Simulation summary

With r²SCAN+rVV10, we obtain for the etch step NF3(g) → F (on 1 Ti) + NF2 (on 1 Ti), where the NF2 is held only through its F, with no bond from its N to the surface (NF3 breaking its N-F bond) on adsorbate-free, TiO₂-terminated (001) slab of tetragonal SrTiO₃ (1.21 nm² cell) (remark: not checked against measurements; a far lower form of the product probably exists) a reverse activation barrier, E_a,rev of 1.13 eV.